Simulation summary

crystal	space group	case	theory	remark	result
Sc2PAs	P6_3/mmc, no. 194	(11-20) surface plane, 3.8 Å film	DFT (PBEsol)	-	surface energy σ 1.20 J m⁻²
BaCuCoF6	C2	(100) surface, 11.2 Å film	DFT (r2SCAN)	-	max. atomic spin moment m_s 2.812 μ_B
YAgZrS4	Imma, no. 74	-	DFT (PBEsol)	-	enthalpy of formation -1.49 eV/atom
TaNb3As2P2	Cm, no. 8	-	BLYP	doubtful: it includes the strain energy of another functional's geometry	formation energy referenced to the Cm phases of Nb2AsP and Ta2AsP -2.428 meV per atom
Pb2ZrSnO6	R3, no. 146	-	MACE-MPA-0 (machine-learned potential)	-	aggregate shear-wave velocity V_S 2.517 km s⁻¹; Θ_D (elastic) 342.1 K
Bi2S2Se	Immm, no. 71	point defect As(Se), 11.1% As	DFT (r2SCAN)	-	total magnetization of the cell 0.998 μ_B; max. atomic spin moment m_s 0.405 μ_B
La5P4As	-	(001) film, about 11 Å thick ({110} on the underlying cubic axes)	hybrid DFT (HSE06)	-	E_vac − E_F 3.31 eV
V3Cu	Cmmm, no. 65	-	PET-MAD-S 1.6 (machine-learned potential)	-	lowest zone-centre optic mode frequency (negative when imaginary) 81.06 cm-1
TiFeIrGa	F-43m	Pd substituting for Ir, 1 in 8	SCAN+rVV10	doubtful: it includes the strain energy of another functional's geometry	substitution energy 1.10 eV
CaNi2SiAs	I4mm, no. 107	-	DFT (PBEsol)	without LO-TO splitting	highest phonon wavenumber at q = 0 (without LO–TO splitting) 355 cm-1
NiTeO	P4/nmm, no. 129	point defect N(O), 12.5% N	r²SCAN+SOC	-	DOS near E_F (about ±0.4 eV) 0.641 states/eV per atom
YHfCu4	P4/mmm, no. 123	(101) surface plane, 9.3 Å film	AM05	-	calculated band gap 0.00 eV
Si2CGe	Pmc2_1, no. 26	-	PET-MAD-S 1.6 (machine-learned potential)	-	average volume per atom 14.8 Å3/atom
antiperovskite Ti3InN	-	point defect Bi(In), 1 in 8	r²SCAN+rVV10	doubtful: the moment doesn't fit the electron count, so bands are partly filled on this k-mesh	calculated energy separation between the highest filled and lowest empty states 0.000 eV
HP-bismuth sesquioxide	-	point defect Cd(Bi) (5-fold site), 6.25% Cd	DFT (r2SCAN)	-	cell parameter a 7.803 Å; unit cell dimension c 6.064 Å; ΔV_atom/V_atom -0.388 %
HoOH	F-43m, no. 216	(110) surface plane, 3.7 Å film	BEEF-vdW	-	calculated band gap 0.85 eV
NbMo2CrN2	P4mm, no. 99	-	DFT (r2SCAN)	doubtful	average volume per atom 12.0 Å3/atom
LaZrSi	P4/nmm	-	TM	-	average volume per atom 24.4 Å3/atom
NiAgCu2	I4/mmm, no. 139	-	TM	-	DOS near E_F (about ±0.2 eV) 0.462 states/eV per atom; average band velocity magnitude at E_F 5.472 10⁵ m/s
HgZn3Te4	Cm, no. 8	-	hybrid DFT (HSE06)	-	closest atom–atom distance 2.641 Å
Tl2AlGaSe4	I-42m, no. 121	-	BLYP	-	enthalpy of formation -0.73 eV/atom
Rh2NiAl4	R-3m	-	hybrid DFT (HSE06)	-	DOS near E_F (about ±0.4 eV) 0.249 states/eV per atom
La5YAg4	P4/mmm, no. 123	-	r²SCAN+rVV10+SOC	doubtful: it includes the strain energy of another functional's geometry	enthalpy of formation -0.19 eV/atom
Sr4YSe5	I4/m, no. 87	point defect Hf(Sr), 1 in 16	DFT (r2SCAN)	-	DOS near E_F (about ±0.4 eV) 0.250 states/eV per atom
Sr2Mg4SnGe3	C222	Ba substituting for Sr, 1 in 6	DFT (PBEsol)	doubtful	DOS near E_F (about ±0.4 eV) 0.192 states/eV per atom
Ba2Au	I4/mcm	-	r²SCAN+rVV10	-	DOS near E_F (about ±0.2 eV) 0.939 states/eV per atom
Cu3Nb2O8	P-1, no. 2	point defect Ru(Cu) (site 1 of 2), 1 in 6	DFT (r2SCAN)	not the ground state	total magnetization of the cell 5 μ_B; max. atomic spin moment m_s 1.100 μ_B
Bi5As3Te6	Pm, no. 6	-	DFT (PBEsol)	-	average volume per atom 30.7 Å3/atom
NaLi3Ti4Ir4Sn4	P-43m, no. 215	-	DFT (r2SCAN)	-	average volume per atom 15.8 Å3/atom
ilmenite-type zinc metagermanate	-	point defect Ir(Zn), 1 in 8	hybrid DFT (HSE06)	-	calculated energy separation between the highest filled and lowest empty states 0.000 eV
aluminate sodalite Sr4Al6O12S	-	point defect Ge(Al), 1 in 12	hybrid DFT (HSE06)	doubtful: it includes the strain energy of another functional's geometry	substitution energy 5.98 eV
zirconium disulphide	-	point defect I(S) in a sheet, 1 in 24	hybrid DFT (HSE06)	doubtful	E_vac − E_F 5.10 eV